Calculations on the Mg-P pair (Mg on Cu's site and P on Cu's site) in Cu (space group Fm-3m) (108-site supercell, 3.58 Å apart, on lattice sites 3.57 Å apart, sharing 4 host neighbours) with PBEsol on rescaled r²SCAN geometries (remark: the same calculation in r2SCAN missed its lab check on indium's pairs in Cu and Ag; may not be converged with the k-mesh) yield a binding energy Eb (positive values indicate an attractive interaction) of -0.007 eV.
Calculations on the Mg_Ru-O_i pair in Ru (space group P6_3/mmc) (96 atoms in the defect-free supercell) with PBEsol on rescaled r²SCAN geometries (remark: not checked against measurements) yield a binding energy Eb in the most energetically favorable arrangement identified (positive values indicate attraction) of 1.079 eV.
With r²SCAN, we obtain for the W-O pair (W on Mo's site and interstitial O) in Mo (space group Im-3m) (108-site supercell, 4.85 Å apart, sharing 1 host neighbour, O beside 6 Mo) (remark: not checked against measurements) a binding energy Eb (positive values indicate an attractive interaction) of 0.010 eV.